When Al(Zr) in AlB2-type zirconium diboride (1 in 8) is calculated with WC, the near-Fermi-level density of states (DOS, window half-width ≈ 0.4 eV) is 0.102 states/eV per atom.

We ran PBEsol on NiPRh (P31m, #157) and found that its near-Fermi-level density of states (DOS, window half-width ≈ 0.4 eV) is 0.472 states/eV per atom.